Simulation summary

YScInN3 (P3m1), neutral In-on-Y antisite, 24-atom cell, from the pure elements
functional: BLYP
remark: doubtful: it includes the strain energy of another functional's geometry
E_f: 4.27 eV

NbNiSi (P4₂/mmc, #131), (101) slab, film thickness 13.2 Å
functional: DFT-PBE
average nearest-neighbor distance: 2.369 Å
separation of the film's two opposite outermost atomic planes: 11.51 Å
shortest interatomic distance: 2.216 Å

Si4Ge3Sn (P3m1)
functional: DFT-PBE
calculated VBM–CBM gap: 0.00 eV

InSb-I, (110) slab, film thickness 11.4 Å
functional: DFT (LDA)
average nearest-neighbor distance: 2.787 Å
separation of the film's two opposite outermost atomic planes: 9.686 Å
shortest interatomic distance: 2.769 Å